Calculated properties

In the lab, V (Im-3m) shows a C11 of 229 GPa (bcc), a C12 of 119 GPa (bcc) and a C44 of 43 GPa (bcc, single crystal, 300 K, adiabatic). With PET-OMAD-S (machine-learned potential), we obtain for bcc V an elastic constant C$_{11}$ of 214.2 GPa, an elastic constant C$_{12}$ of 136.2 GPa and an elastic constant C$_{44}$ of -5.29 GPa.
Calculations on CaMg$_{3}$Zn (space group I4mm) with DFT (PBEsol) (remark: doubtful: the cell is unstable against strain in DFT) yield an elastic constant C$_{11}$ of 19.54 GPa, an elastic constant C$_{12}$ of 48.37 GPa, an elastic constant C$_{13}$ of 31.09 GPa, an elastic constant C$_{33}$ of 47.51 GPa and an elastic constant C$_{44}$ of 22.19 GPa.
With AM05, we obtain for NaLiBe$_{2}$Bi$_{2}$ (space group P-3m1) (remark: doubtful: the cell is unstable against strain in DFT) an elastic constant C$_{11}$ of 98.36 GPa, an elastic constant C$_{12}$ of 22.53 GPa, an elastic constant C$_{13}$ of 10.54 GPa, an elastic constant C$_{33}$ of 41.01 GPa and an elastic constant C$_{44}$ of -4.00 GPa.
Calculations on MgWO4 (space group I41/a) with DFT (PBEsol) (remark: doubtful: the cell is unstable against strain in DFT) yield an elastic constant C$_{11}$ of 152.5 GPa, an elastic constant C$_{12}$ of 78.33 GPa, an elastic constant C$_{13}$ of 80.13 GPa, an elastic constant C$_{33}$ of 136.2 GPa and an elastic constant C$_{44}$ of 6.00 GPa.
Calculations on Zn$_{6}$InSn (space group P-6m2) with DFT (PBEsol) (remark: doubtful: the cell is unstable against strain in DFT) yield an elastic constant C$_{11}$ of 43.71 GPa, an elastic constant C$_{12}$ of 87.84 GPa, an elastic constant C$_{13}$ of 69.10 GPa, an elastic constant C$_{33}$ of 51.51 GPa and an elastic constant C$_{44}$ of -8.82 GPa.
With PET-OMAD-S (machine-learned potential), we obtain for La$_{4}$Sc$_{2}$O$_{9}$ (space group P3m1) (remark: doubtful: it relaxed to a cell whose proportions differ from the given one's by over 8%) an elastic constant C$_{11}$ of 134.6 GPa, an elastic constant C$_{12}$ of 137.9 GPa, an elastic constant C$_{13}$ of 100.4 GPa, an elastic constant C$_{33}$ of 141.1 GPa and an elastic constant C$_{44}$ of 38.60 GPa.
Calculations on CsAgBr$_{2}$ (space group R-3m) with PET-OMAD-S (machine-learned potential) yield an elastic constant C$_{11}$ of 25.43 GPa, an elastic constant C$_{12}$ of 27.27 GPa, an elastic constant C$_{13}$ of 21.56 GPa, an elastic constant C$_{33}$ of 38.59 GPa and an elastic constant C$_{44}$ of 12.15 GPa.
Calculations on In$_{2}$AlNSb$_{2}$ (space group I-4m2) with DFT (PBEsol) (remark: doubtful: the cell is unstable against strain in DFT) yield an elastic constant C$_{11}$ of 58.49 GPa, an elastic constant C$_{12}$ of 77.74 GPa, an elastic constant C$_{13}$ of 55.63 GPa, an elastic constant C$_{33}$ of 71.81 GPa and an elastic constant C$_{44}$ of 22.34 GPa.
Calculations on Mn2FeGe (space group F-43m) with hybrid DFT (HSE06) (remark: doubtful) yield an elastic constant C$_{11}$ of -24.86 GPa, an elastic constant C$_{12}$ of 86.13 GPa and an elastic constant C$_{44}$ of -68.14 GPa.
Calculations on Zn$_{3}$Ge$_{5}$ (space group R-3m) with MACE-MPA-0 (machine-learned potential) (remark: doubtful: it relaxed to a cell whose proportions differ from the given one's by over 8%) yield an elastic constant C$_{11}$ of 65.75 GPa, an elastic constant C$_{12}$ of 55.28 GPa, an elastic constant C$_{13}$ of 57.68 GPa, an elastic constant C$_{33}$ of 74.44 GPa and an elastic constant C$_{44}$ of 25.37 GPa.
With SevenNet-l3i5 (machine-learned potential), we obtain for AuInSb (space group P3m1) an elastic constant C$_{11}$ of 42.06 GPa, an elastic constant C$_{12}$ of 44.66 GPa, an elastic constant C$_{13}$ of 37.13 GPa, an elastic constant C$_{33}$ of 54.32 GPa and an elastic constant C$_{44}$ of -2.75 GPa.
With SevenNet-0+D3(BJ) (machine-learned potential), we obtain for La$_{2}$TiInO$_{6}$ (space group R-3) an elastic constant C$_{11}$ of 207.3 GPa, an elastic constant C$_{12}$ of 148.9 GPa, an elastic constant C$_{13}$ of 93.65 GPa, an elastic constant C$_{33}$ of 182.8 GPa and an elastic constant C$_{44}$ of -22.01 GPa.